Calculated properties

Within r²SCAN+rVV10, Zr3Se3S2Te (P1) (remark: doubtful) is found to have a m_e* of 0.52 m0.
CaPbCl2I2 (P-1, No. 2) was studied in rVV10, where its m_e* equals 0.66 m0.
Within MS0, Ca3Zn3BiSb2H3 (R3, No. 146) is found to have a m_e* of 0.23 m0.
CaInP (P3m1, No. 156) was studied in HLE17, where its m_e* equals 0.42 m0.
Ag3AlGa2Se6 (C2, No. 5) was studied in r2SCAN, where its m_e* equals 0.11 m0.
Within HISS, MnHfF6 (R-3, No. 148) is found to have a m_e* of 0.62 m0.
CaAs2S4 (R-3m) was studied in HSE06+D3(BJ), where its m_e* equals 0.28 m0.
FrPb2F5 (I4/mmm) was studied in r²SCAN+SOC, where its m_e* equals 0.76 m0.
Within PBEsol, ScGa2AlN4 (Cmmm) is found to have a m_e* of 0.21 m0.
Hf2SnS4Se2 (P-3m1) was studied in SCAN+rVV10, where its m_e* equals 0.50 m0.
NaCuZnSnSe4 (I-4) was studied in HISS, where its m_e* equals 0.17 m0.
Within r²SCAN+D3(BJ), ordered Ba1.5Sr1.5OS2 (Cm, No. 8) (remark: doubtful) is found to have a m_e* of 0.47 m0.
Within r²SCAN+SOC, KCdBiCl6 (P312, No. 149) is found to have a m_e* of 1.68 m0.
LiIn2PS2 (I-4m2, No. 119) was studied in PBEsol, where its m_e* equals 0.15 m0.
Within PBEsol, ordered Mg1.5Zn0.5SnO4 (P-3m1, No. 164) is found to have a m_e* of 0.27 m0.
KHBrI (Pm, No. 6) was studied in r2SCAN, where its m_e* equals 0.39 m0.